## Nb<sub>2</sub>SrLi<sub>2</sub>O<sub>7</sub> [I4/mmm, tetragonal], +2% (001) biaxial strain
PBE+D2 results
calculated VBM–CBM gap: 1.6 eV

## PdGeAs [F-43m]
LDA (VWN) results
calculated VBM–CBM gap: 0.0 eV

## ordered Ga<sub>0.2</sub>Al<sub>0.8</sub>P [I-4m2, tetragonal], +1% (001) biaxial strain, out-of-plane dimension fixed
HSE06 results
calculated VBM–CBM gap: 2.3 eV

## GaPtZn<sub>2</sub> [F-43m, cubic]
WC results
calculated VBM–CBM gap: 0.0 eV